Computed values

Q: What does sX-LDA give for the (11-20) surface of Li2BaCaP2 (P-3m1) (8.8 Å film)?
A: The calculated Eg (direct) is 1.244 eV.

Task: estimate the HISS result for a two-dimensional (2D) nanosheet of O3Sn2Zn (Pmmn) (1-layer).
Answer: calculated Eg (direct) 3.977 eV

Task: estimate the optPBE-vdW result for La2MgO6Si (I4/m).
Answer: calculated Eg (direct) 3.872 eV

Task: estimate the PBEsol+D3(BJ) result for a (11-20)-oriented Cl6LaNa3 surface (R-3) (3.5 Å thick film).
Answer: calculated Eg (direct) 4.435 eV

Q: What does HISS give for a (110)-oriented Ag2GeTe3 surface (Cmc2_1) (19.8 Å thick film)?
A: The calculated Eg (direct) is 1.277 eV.

Task: estimate the rVV10 result for a two-dimensional (2D) nanosheet of GeO (Imm2) (1-layer).
Answer: calculated Eg (direct) 3.147 eV

Q: What does HISS+SOC give for InS6Sb3 (P2_1/m)?
A: The calculated Eg (direct) is 1.568 eV and the hole effective mass (harmonic mean over directions) is 0.918 m_e.

Q: What does hybrid DFT (HSE06) give for the (11-20) surface of MgCuAs (P3m1) (4.1 Å film)?
A: The calculated Eg (direct) is 1.314 eV.

Task: estimate the PBEsol+D3(BJ) result for Bi2MgO4 (C2/m).
Answer: calculated Eg (direct) 2.583 eV

Task: estimate the hybrid DFT (HSE06) result for PbSSnTe (P2_1/m).
Answer: calculated Eg (direct) 0.873 eV

Task: estimate the DFT-PBEsol result for the (11-20) surface of Sr2BiI (R-3m) (9.7 Å film).
Answer: calculated Eg (direct) 0.804 eV

Q: What does hybrid DFT (HSE06) give for a (010)-oriented MgSb2Sr2 surface (Cmc2_1) (8.8 Å thick film)?
A: The calculated Eg (direct) is 1.371 eV.

Task: estimate the HISS result for a (11-20)-oriented CdS2TeZn2 surface (P3m1) (10.2 Å thick film).
Answer: calculated Eg (direct) 2.548 eV

Task: estimate the DFT-PBEsol result for a (010)-oriented MgTe4Y2 surface (C2/m) (6.4 Å thick film).
Answer: calculated Eg (direct) 1.292 eV

Task: estimate the GW (G0W0@PBEsol) result for the (11-20) surface of MgCdSeTe (R3m) (6.6 Å film).
Answer: calculated Eg (direct) 3.519 eV

Q: What does HISS+SOC give for CdClO2Sb (P2_1/m)?
A: The calculated Eg (direct) is 4.066 eV and the hole effective mass (harmonic mean over directions) is 1.134 m_e.

Task: estimate the hybrid DFT (HSE06) result for ordered ZnSn0.5Si0.5N2 (Pmn2_1).
Answer: calculated Eg (direct) 2.589 eV

Q: What does hybrid DFT (HSE06) give for a (11-20)-oriented O6SnV2 surface (P-31m) (7.3 Å thick film)?
A: The calculated Eg (direct) is 1.980 eV.

Q: What does DFT (r2SCAN) give for the (110) surface of Fr2ScAgCl6 (Fm-3m) (11.0 Å film)?
A: The calculated Eg (direct) is 3.500 eV.

Q: What does HSEsol give for a (010)-oriented HgMgS3Zn surface (Imm2) (8.0 Å thick film)?
A: The calculated Eg (direct) is 2.484 eV.

Q: What does AM05 give for a (110)-oriented Pb7S2Se2Te3 surface (P-1) (8.5 Å thick film)?
A: The calculated Eg (direct) is 1.028 eV.

Task: estimate the HISS result for a (11-20)-oriented ordered In0.5Ga0.5S0.25Te0.75 surface (R3m) (6.2 Å thick film).
Answer: calculated Eg (direct) 1.009 eV

Q: What does hybrid DFT (HSE06) give for KLiZnTe2 (I-4m2)?
A: The calculated Eg (direct) is 2.447 eV.

Q: What does HSEsol give for a (010)-oriented AuBaSbTe3 surface (P2_1/m) (4.4 Å thick film)?
A: The calculated Eg (direct) is 1.445 eV.